{"compound": "FeSc4Te", "space_group": "C2/c", "system": "(001) facet, film 10.1 angstroms in thickness", "method": "r2SCAN+rVV10", "electron work function [eV]": 3.34}
{"compound": "Sn2AgAu", "space_group": "P21/m", "system": "(001) facet, film 21.1 angstroms in thickness", "method": "vdW-DF3-opt2", "electron work function [eV]": 4.37}
{"compound": "TaNb2Mo3", "space_group": "Cmmm", "system": "(010) surface, 9.2 Å film", "method": "BLYP", "electron work function [eV]": 3.76}
{"compound": "Nb5Mo4Al", "space_group": "P4/mmm", "system": "(110) surface, 4.6 Å film", "method": "PBEsol", "electron work function [eV]": 4.56}
{"compound": "Zr4TaS10", "space_group": "C2/m", "system": "sheet, 2 layers", "method": "r2SCAN+D3(BJ)", "electron work function [eV]": 5.38}
{"compound": "elemental iron", "space_group": "R-3m", "system": "(0001) facet, film 3.9 angstroms in thickness", "method": "AM05", "electron work function [eV]": 4.95, "observed": "Fe (Im-3m): work function 4.7 eV (approximate value, photoelectric)"}
{"compound": "Al4CuCo3", "space_group": "P2/m", "system": "(110) facet, film 4.6 angstroms in thickness", "method": "r2SCAN", "electron work function [eV]": 4.62}
{"compound": "AlNiRuNb", "space_group": "F-43m", "system": "(110) facet, film 6.4 angstroms in thickness", "method": "LDA", "electron work function [eV]": 4.62}
{"compound": "Zn4Ba3Ge2", "space_group": "C2/m", "system": "(110) facet, film 16.5 angstroms in thickness", "method": "r2SCAN+SOC", "electron work function [eV]": 3.09}
{"compound": "MoV2", "system": "(110) thin film, thickness t ≈ 11 Å", "method": "HSE06", "electron work function [eV]": 4.86}
{"compound": "Ga2Cu3Pd4", "system": "(10-10) thin film, ~7 Å thick, indexed on the ordered crystal's axes, outermost Cu replaced by Zn", "method": "PBEsol", "electron work function [eV]": 4.62}
{"compound": "Pt3YAs", "space_group": "I4mm", "system": "(100) facet, film 10.0 angstroms in thickness", "method": "r2SCAN+SOC", "electron work function [eV]": 4.01}
{"compound": "U2PN2", "space_group": "P-3m1", "system": "(11-20) facet, film 7.5 angstroms in thickness", "method": "PBEsol", "electron work function [eV]": 2.97}
{"compound": "Zn3Au2Sc2", "system": "(100) thin film, ~9 Å thick, indexed on the ordered crystal's axes, outermost Au replaced by Ag", "method": "HISS", "electron work function [eV]": 3.52}
{"compound": "Al4CuTi5", "space_group": "P4/mmm", "system": "(101) facet, film 8.3 angstroms in thickness", "method": "PBEsol", "electron work function [eV]": 3.84}
{"compound": "WVGeSi3", "space_group": "P4mm", "system": "(110) facet, film 4.5 angstroms in thickness", "method": "r2SCAN", "electron work function [eV]": 4.45}
{"compound": "IrLaSbO", "space_group": "P4/nmm", "system": "(100) facet, film 12.6 angstroms in thickness", "method": "HSEsol+SOC", "remark": "doubtful", "electron work function [eV]": 3.60}
{"compound": "BiAu3Mg2", "space_group": "P4/mmm", "system": "(101) facet, film 12.7 angstroms in thickness", "method": "r2SCAN", "electron work function [eV]": 3.79}
{"compound": "L21 AlPd2Hf", "system": "(110) facet, film 9.0 angstroms in thickness", "method": "PBEsol", "electron work function [eV]": 4.17}
{"compound": "ScNiCu", "space_group": "I4mm", "system": "(110) surface, 11.3 Å film", "method": "PBEsol", "electron work function [eV]": 3.70}
{"compound": "Al3Rh", "space_group": "P63/mmc", "system": "(0001) facet, film 7.7 angstroms in thickness", "method": "OFR2", "electron work function [eV]": 3.79}
{"compound": "PdCoCaGe2", "space_group": "I-4m2", "system": "(100) facet, film 8.1 angstroms in thickness", "method": "r2SCAN", "remark": "doubtful", "electron work function [eV]": 3.93}
{"compound": "Sn6InNi4", "space_group": "I-42m", "system": "(001) facet, film 14.1 angstroms in thickness", "method": "r2SCAN", "electron work function [eV]": 4.57}
{"compound": "W5NbTa2", "space_group": "I4/mmm", "system": "(100) facet, film 9.0 angstroms in thickness", "method": "r2SCAN", "electron work function [eV]": 4.76}
{"compound": "CuHf6Te2", "space_group": "P-62m", "system": "(10-10) facet, film 19.5 angstroms in thickness", "method": "vdW-DF3-opt1", "electron work function [eV]": 3.95}
{"compound": "AlNiScN", "space_group": "P4/nmm", "system": "(100) facet, film 8.3 angstroms in thickness", "method": "r2SCAN+rVV10", "electron work function [eV]": 3.69}
{"compound": "Pd6Y2Sb3", "space_group": "P-62m", "system": "(10-10) facet, film 6.6 angstroms in thickness", "method": "PBEsol", "electron work function [eV]": 4.11}
{"compound": "AlNiPt2Co2", "space_group": "P4mm", "system": "(110) facet, film 7.6 angstroms in thickness", "method": "PBEsol", "electron work function [eV]": 5.08}
{"compound": "CoRh2Sb", "space_group": "I4/mmm", "system": "(100) facet, film 7.9 angstroms in thickness", "method": "LDA", "electron work function [eV]": 4.69}
{"compound": "Tl3Sr", "space_group": "Pm-3m", "system": "(111) facet, film 14.1 angstroms in thickness", "method": "r2SCAN", "electron work function [eV]": 3.26}
{"compound": "Al3Au2RhZrHf2", "space_group": "Amm2", "system": "(010) facet, film 11.6 angstroms in thickness", "method": "optB88-vdW", "electron work function [eV]": 4.00}
{"compound": "GaSrBa2", "space_group": "P4/mmm", "system": "(110) facet, film 11.6 angstroms in thickness", "method": "HSE06", "electron work function [eV]": 2.54}